Simulation summary

1. Li2TiN2 (space group P-3m1, trigonal): DFT-r2SCAN lowest Γ-point phonon frequency excluding acoustic modes (imaginary reported as negative) 111.1 cm^-1, average high-frequency dielectric constant 8.826, direction-averaged n(0) 2.971
2. NS (space group P21/c), at 3 GPa: rev-vdW-DF2 (remark: doubtful: a label or description may not fit the structure that was computed) lowest Γ-point phonon frequency excluding acoustic modes (imaginary reported as negative) 113.0 cm^-1
3. Li2SrGeSe2S2 (space group Fmm2, orthorhombic): AM05 effective mass of electrons 0.41 m_e
4. Li2In2S3Se (space group C2, monoclinic): DFT-PBEsol atomic volume 23 Å³/atom
5. K4OCl2 (space group I4/mmm): DFT-PBEsol formation enthalpy -1.6 eV/atom
6. Sc7In (space group Fm-3m, cubic): AM05 atomic volume 23 Å³/atom
7. HfSn2S4Se2 (space group Cm, monoclinic), -2.4% biaxial strain in the (001) plane: r2SCAN+D3(BJ) calculated electronic band gap 0.7 eV
8. Ca2Pt3Au3Al4 (space group Cmmm, orthorhombic): DFT-HSE06 formation enthalpy -0.8 eV/atom
9. Y2AgSn (space group Amm2, orthorhombic): DFT-HSE06 average DOS within approximately ±0.2 eV of the Fermi level 0.495 states/eV per atom, avg. Fermi velocity vF 3.480 10⁵ m/s, arithmetic mean of the Voigt and Reuss shear moduli 38.19 GPa, isotropic Young's modulus in the Voigt–Reuss–Hill (VRH) scheme 96.01 GPa, VRH Poisson's ratio 0.257, vL (polycrystal) 4.314 km/s
10. InGa3P3As (space group R3m, rhombohedral): DFT-HSE06 atomic volume 22 Å³/atom
11. SrCa2Se3 (space group P-3m1): DFT-PBEsol lowest Γ-point phonon frequency excluding acoustic modes (imaginary reported as negative) 86.20 cm^-1, average high-frequency dielectric constant 5.710, isotropic average of the lattice thermal conductivity tensor at 300 K 7.854 W/m·K, in-plane (⊥ c) lattice thermal conductivity at 300 K 7.840 W/m·K, κL,c(300 K) 7.881 W/m·K, average κL at 300 K (isotopically pure) 8.308 W/m·K
12. 2H-niobium disulphide (space group P63/mmc, hexagonal), +4.5% shear strain between [1-100] and [0001]: r2SCAN+D3(BJ) mean distance to the closest neighbouring atom 2.467 Å, shortest center-to-vertex distance in the S coordination polyhedron 2.466 Å, maximum distance from S to its first-shell neighbors 2.477 Å
13. Hf2VS2Se4 (space group P3m1): PBEsol+DMFT calculated electronic band gap 0.0 eV
14. AlGaSb2O8 (space group P2), +1% biaxial strain in the (001) plane: DFT-PBEsol (remark: without LO-TO splitting) ω_max(Γ) 747 cm^-1
15. AuCd2InS4 (space group I-42m, tetragonal): SevenNet-0 (machine-learned potential) atomic volume 26 Å³/atom
16. VRuRhPt (space group Pmmm): DFT-r2SCAN average DOS within approximately ±0.2 eV of the Fermi level 0.543 states/eV per atom, avg. Fermi velocity vF 4.966 10⁵ m/s
17. SnSi7 (space group P-4m2, tetragonal), on the lattice of GeSi7: DFT-r2SCAN mean distance to the closest neighbouring atom 2.345 Å, average nearest-neighbor distance at the 4-coordinate Sn site 2.493 Å
18. ScPtCd (space group I4mm, tetragonal): DFT-r2SCAN atomic volume 19 Å³/atom
19. TaAuAl (space group P63/mmc, hexagonal): DFT (LDA) (remark: doubtful: it includes the strain energy of another functional's geometry) formation enthalpy -0.2 eV/atom
20. NaBeN (space group Cmce, orthorhombic): PET-OMat-S (machine-learned potential) bulk modulus B 71 GPa
21. Mg2BeSTe2 (space group Imm2): DFT-HSE06 calculated direct gap Eg,dir 2.508 eV
22. MnP-type nickel monosilicide, +4.5% biaxial strain in the (001) plane, other dimensions held: DFT-HSE06 calculated electronic band gap 0.0 eV; vs measured: unstrained NiSi (Pnma): band gap = 0 eV (metallic, no gap)
23. TiNb2V2N5 (space group P3m1, trigonal): DFT-r2SCAN (remark: doubtful) electron-phonon resistivity at 300 K 58 micro-ohm cm
24. bismuth oxytelluride (space group I4/mmm, tetragonal), +2% uniaxial strain along [001]: DFT-PBEsol calculated electronic band gap 0.0 eV
25. CuPt (space group P4/mmm, tetragonal): AM05 average DOS within approximately ±0.2 eV of the Fermi level 1.040 states/eV per atom, avg. Fermi velocity vF 3.702 10⁵ m/s
26. MgMnCr4Se8 (space group F-43m): MACE-MPA-0 (machine-learned potential) (remark: without LO-TO splitting) ω_max(Γ) 277 cm^-1
27. CaCoGeSi2 (space group I4mm): DFT-PBEsol lowest Γ-point phonon frequency excluding acoustic modes (imaginary reported as negative) 115.9 cm^-1
28. Zn5Se4Te (space group I-4m2), +2% biaxial strain in the (100) plane: DFT-r2SCAN lowest Γ-point phonon frequency excluding acoustic modes (imaginary reported as negative) 48.36 cm^-1
29. Ta6Te3S (space group Amm2): HSE06+D3(BJ) calculated electronic band gap 0.0 eV
30. MgZrIrIn (space group F-43m, cubic), -3% uniaxial strain along [110]: DFT-PBEsol calculated direct gap Eg,dir 1.271 eV
31. HfIrCuIn (space group F-43m, cubic): rMS-RPBEl average DOS within approximately ±0.2 eV of the Fermi level 0.577 states/eV per atom, avg. Fermi velocity vF 4.569 10⁵ m/s
32. BaZrAg (space group P4/nmm, tetragonal): r2SCAN+SOC formation enthalpy 0.1 eV/atom